At the SevenNet-0 (machine-learned potential) level, Zr4N2SbS in P-6m2 shows a lowest optical phonon at the zone centre (negative if imaginary) of 60.63 cm⁻¹.
According to DFT (PBEsol), PbSi4C5 in P3m1 has a lowest optical phonon at the zone centre (negative if imaginary) of 78.33 cm⁻¹.
According to AM05, dicalcium stannate in Pbam (+3% biaxial strain parallel to (001)) has a lowest optical phonon at the zone centre (negative if imaginary) of 98.63 cm⁻¹.
According to r2SCAN meta-GGA, lithium indium sulfide in P-4m2 has a lowest optical phonon at the zone centre (negative if imaginary) of 99.73 cm⁻¹.
At the PET-OMAD-S (machine-learned potential) level, TaZrMo2P4 in Pmm2 shows a lowest optical phonon at the zone centre (negative if imaginary) of 114.4 cm⁻¹.
At the PET-MAD-S 1.6 (machine-learned potential) level, Sn3Ge5 in P-4m2 (-1.5% biaxial strain in the (110) plane) shows a lowest optical phonon at the zone centre (negative if imaginary) of 44.82 cm⁻¹.
At the PET-MAD-S 1.6+D3(BJ) (machine-learned potential) level, AuGeAs in R3m shows a lowest optical phonon at the zone centre (negative if imaginary) of 75.41 cm⁻¹.
At the DFT (PBEsol) level, BePb2S3 in Immm shows a lowest optical phonon at the zone centre (negative if imaginary) of -284.6 cm⁻¹.
At the r2SCAN meta-GGA level, Sc3In3GaN7 in R3m shows a lowest optical phonon at the zone centre (negative if imaginary) of 66.43 cm⁻¹, a mean electronic relative permittivity of 8.758 and a long-wavelength refractive index (mean over directions) of 2.959.
At the HSE06 hybrid DFT level, Mg2ScIn in P4/mmm shows a lowest optical phonon at the zone centre (negative if imaginary) of 136.5 cm⁻¹.
At the r2SCAN meta-GGA level, La3ScS in Pm-3m shows a lowest optical phonon at the zone centre (negative if imaginary) of 58.82 cm⁻¹.
According to HSE06 hybrid DFT, Cr4N in Cmmm (at 5 GPa) has a lowest optical phonon at the zone centre (negative if imaginary) of -188.3 cm⁻¹.
According to MACE-MPA-0 (machine-learned potential), Sc2NiSb in Amm2 has a lowest optical phonon at the zone centre (negative if imaginary) of 93.40 cm⁻¹.
According to MACE-MPA-0 (machine-learned potential), Ta4ZnC2P in P-6m2 has a lowest optical phonon at the zone centre (negative if imaginary) of 64.35 cm⁻¹.
At the r2SCAN meta-GGA level, CdAlSbSe in R3m (-3% biaxial strain parallel to (0001)) shows a lowest optical phonon at the zone centre (negative if imaginary) of 42.79 cm⁻¹.
According to N12, CsB2NbO6 in R-3m has a lowest optical phonon at the zone centre (negative if imaginary) of 67.61 cm⁻¹, a mean electronic relative permittivity of 3.485, a long-wavelength refractive index (mean over directions) of 1.867 and a birefringence (extraordinary less ordinary index) of -0.316.
According to PET-OMAD-S (machine-learned potential), ScZrV2P2 in I4mm has a lowest optical phonon at the zone centre (negative if imaginary) of 166.2 cm⁻¹.
According to N12, InGa5As3Sb3 in P3m1 (+1.6% biaxial strain parallel to (0001)) has a lowest optical phonon at the zone centre (negative if imaginary) of 34.53 cm⁻¹.
At the r2SCAN meta-GGA level, Mg2CdNi3Zn2 in Immm (on the lattice of Mg2CdPd3Zn2) shows a lowest optical phonon at the zone centre (negative if imaginary) of 69.66 cm⁻¹.
According to HSE06 hybrid DFT, MnCo2Sn in Fm-3m (+1.5% biaxial strain parallel to (001)) (remark: doubtful) has a lowest optical phonon at the zone centre (negative if imaginary) of 149.3 cm⁻¹.
According to rVV10, Pb2TeBr2 in R-3m (fixed Pb2TeI2 cell) has a lowest optical phonon at the zone centre (negative if imaginary) of 35.72 cm⁻¹.
At the r2SCAN meta-GGA level, HfTi5W2Zn4 in I4/mmm shows a lowest optical phonon at the zone centre (negative if imaginary) of 76.37 cm⁻¹.
At the DFT (PBEsol) level, LaCo2Ga2B in P4/mmm shows a lowest optical phonon at the zone centre (negative if imaginary) of 113.7 cm⁻¹.
At the r2SCAN meta-GGA level, VFeCoZn in F-43m shows a lowest optical phonon at the zone centre (negative if imaginary) of 236.8 cm⁻¹.
According to DFT (PBEsol), Mg2CdZnTe4 in P-4m2 (at 3 GPa) has a lowest optical phonon at the zone centre (negative if imaginary) of 21.29 cm⁻¹, a mean electronic relative permittivity of 7.097 and a long-wavelength refractive index (mean over directions) of 2.664.
According to HSE06 hybrid DFT, TlSbF4 in C2 has a lowest optical phonon at the zone centre (negative if imaginary) of 39.01 cm⁻¹.
At the DFT (PBEsol) level, CsNbOBrCl3 in P1 shows a lowest optical phonon at the zone centre (negative if imaginary) of 39.34 cm⁻¹, a mean electronic relative permittivity of 3.502 and a long-wavelength refractive index (mean over directions) of 1.871.
According to r2SCAN meta-GGA, NbFePtPd in I-4m2 has a lowest optical phonon at the zone centre (negative if imaginary) of 129.9 cm⁻¹.
According to PET-OMAD-S (machine-learned potential), Zn3STe2 in Cmc2_1 has a lowest optical phonon at the zone centre (negative if imaginary) of 43.29 cm⁻¹, a mean lattice thermal conductivity at 300 K of 8.102 W/(m K) and a mean lattice thermal conductivity at 300 K with a single isotope of each element of 8.498 W/(m K).
At the DFT-LDA level, TiZrSn2Bi2 in P4mm shows a lowest optical phonon at the zone centre (negative if imaginary) of 68.56 cm⁻¹.
At the DFT (PBEsol) level, Sc2AlN3 in I4/mmm shows a lowest optical phonon at the zone centre (negative if imaginary) of 139.5 cm⁻¹.
At the SevenNet-0 (machine-learned potential) level, ordered SrGa0.5Al3.5 in P-4m2 shows a lowest optical phonon at the zone centre (negative if imaginary) of 38.51 cm⁻¹.